Calculated properties

r²SCAN predicts that Co-for-Ru substitution at the Σ5 (310)[001] symmetric tilt grain boundary in RuAl of CsCl type (substitutional at a Ru site 3.2 Å from the GB plane, one solute per 0.84 nm²) (remark: not checked against measurements) has a ΔE<sub>seg</sub> from a substitutional site in bulk RuAl (negative = attractive) of 0.10 eV.